formula  symmetry  system  method  remark  surface energy [J/m2]
Cs2LaAgI6  P-3m1  (10-10) slab, d_slab = 7.2 Å  PBEsol+D3  doubtful: it includes the strain energy of another functional's geometry  0.21